{"compound": "H/Al(111) with 3.6 H atoms nm⁻² adsorbed on the originally clean surface", "system": "reaction 1/2 H2(g) → H(surface), 0.83 nm^2 surface supercell", "method": "r2SCAN+rVV10", "remark": "this method missed its lab check", "ΔEr averaged over coverage from 0 to this value [eV]": 0.22, "mean reaction energy between 1.2 nm⁻² and this coverage [eV]": 0.24}
{"compound": "initially bare a-HfO2 with 2.5 HCl adsorbed per nm²", "system": "reaction HCl(g) → HCl(surface, split or whole), 1.20 nm^2 surface supercell", "method": "r2SCAN+rVV10", "remark": "not checked against measurements; a rebuilt layer, which a real surface needn't reach; one patch of a glass that a learned potential made", "ΔEr averaged over coverage from 0 to this value [eV]": -2.10, "mean reaction energy between 0.8 nm⁻² and this coverage [eV]": -1.78}
{"compound": "initially bare Si(100), with buckled dimers (p(2×2)), after adsorbing 8.5 Br per nm²", "system": "reaction Br(g) → Br(surface), 1.18 nm² cell", "method": "RPBE//r2SCAN+rVV10", "remark": "r2SCAN+rVV10 missed its lab check on metals; a rebuilt layer, which a real surface needn't reach", "ΔEr averaged over coverage from 0 to this value [eV]": -2.59}
{"compound": "N/Cu(110) with 5.6 N atoms nm⁻² adsorbed on the originally clean surface", "system": "reaction NH3(g) → N(surface) + 3/2 H2(g), 0.72 nm^2 surface supercell", "method": "r2SCAN+rVV10", "remark": "this method missed its lab check; a rebuilt layer, which a real surface needn't reach", "ΔEr averaged over coverage from 0 to this value [eV]": 1.39}
{"compound": "initially unpassivated AlN(10-10) with fluorine adsorbed to an areal density of 13.0 atoms/nm²", "system": "reaction F(g) → F(surface), 0.93 nm^2 surface supercell", "method": "HSE06//r2SCAN+rVV10", "remark": "not checked against measurements; a rebuilt layer, which a real surface needn't reach; not fully relaxed", "ΔEr averaged over coverage from 0 to this value [eV]": -4.71}